Computed values

With GGA-PBE, we obtain for hexagonal TiO2 [No. 180] (-1% biaxial strain in the (10-10) plane) (remark: without LO-TO splitting) an ω_max(Γ) of 962 cm^-1. Experimentally, unstrained TiO2 (rutile, P42/mnm) has a highest zone-centre phonon of 826 cm⁻¹ (B2g, highest Raman-active mode).
With r²SCAN, we obtain for tetragonal ScAlN2 [No. 123] (remark: without LO-TO splitting) an ω_max(Γ) of 651 cm^-1.